Computed values

| Formula | Space group | Method | Result |
|---|---|---|---|
| In26AgAs26I | R3m, rhombohedral | HSEsol | ρ_calc 5.70 g/cm^3; ΔE vs. competing phases 26 meV atom⁻¹ |
| Mo5OsSi12 | C2/m | r²SCAN | ρ_calc 7.00 g/cm^3; ΔE vs. competing phases 73 meV atom⁻¹; cohesion energy 5.53 eV per atom; density of states at the Fermi energy 0.19 per eV per atom |
| YMoN2 (yttrium molybdenum nitride) | Pnma, orthorhombic | r²SCAN | ρ_calc 7.37 g/cm^3; ΔE vs. competing phases -60 meV atom⁻¹; cohesion energy 6.14 eV per atom; density of states at the Fermi energy 0.08 per eV per atom |
| Sr3LuScO6 | Cmcm | r²SCAN | ρ_calc 5.58 g/cm^3; ΔE vs. competing phases 81 meV atom⁻¹; cohesion energy 6.12 eV per atom |
| Bi6Te2S | P-3m1, trigonal | r2SCAN+rVV10 | ρ_calc 8.52 g/cm^3; ΔE vs. competing phases 7 meV atom⁻¹; cohesion energy 2.78 eV per atom; density of states at the Fermi energy 0.04 per eV per atom |
| Pt7Te (platinum telluride) | I4/mmm, tetragonal | r2SCAN+rVV10 | ρ_calc 18.05 g/cm^3; ΔE vs. competing phases 34 meV atom⁻¹; cohesion energy 5.73 eV per atom; density of states at the Fermi energy 1.27 per eV per atom |
| YGaSe2 | R-3m | r2SCAN+D4 | ρ_calc 4.84 g/cm^3; ΔE vs. competing phases 132 meV atom⁻¹ |
| NiSm2SiF2 | P6_3/mmc, hexagonal | r²SCAN | ρ_calc 6.90 g/cm^3; ΔE vs. competing phases 28 meV atom⁻¹; density of states at the Fermi energy 0.07 per eV per atom |
| NaPrTe2 | I4/mcm | r2SCAN+rVV10 | ρ_calc 5.95 g/cm^3; ΔE vs. competing phases 253 meV atom⁻¹ |
| ZrFeSb | F-43m | r²SCAN | ρ_calc 7.59 g/cm^3; ΔE vs. competing phases 118 meV atom⁻¹; cohesion energy 4.71 eV per atom; density of states at the Fermi energy 0.38 per eV per atom |
| Ti2V4N5 (titanium vanadium nitride) | Cmmm, orthorhombic | r²SCAN | ρ_calc 5.74 g/cm^3; ΔE vs. competing phases 53 meV atom⁻¹; cohesion energy 6.17 eV per atom; density of states at the Fermi energy 0.37 per eV per atom |
| Ra3BiI3 (radium bismuth iodide) | Pm-3m, cubic | r2SCAN+rVV10 | ρ_calc 5.60 g/cm^3; ΔE vs. competing phases 44 meV atom⁻¹; cohesion energy 3.39 eV per atom |
| LiBaAl3N4 (lithium barium aluminum nitride) | P-1, triclinic | r²SCAN | ρ_calc 4.30 g/cm^3; ΔE vs. competing phases 25 meV atom⁻¹; cohesion energy 5.02 eV per atom |
| Yb3InO (ytterbium indium oxide) | Pm-3m, cubic | revTPSS | ρ_calc 10.13 g/cm^3; density of states at the Fermi energy 2.48 per eV per atom |
| YPd5Te | P4/mmm | r²SCAN | ρ_calc 9.69 g/cm^3; ΔE vs. competing phases 13 meV atom⁻¹; cohesion energy 4.48 eV per atom; density of states at the Fermi energy 0.38 per eV per atom |
| Cu3TmI3Br3 | P-31m, trigonal | r²SCAN | ρ_calc 5.24 g/cm^3; ΔE vs. competing phases 10 meV atom⁻¹ |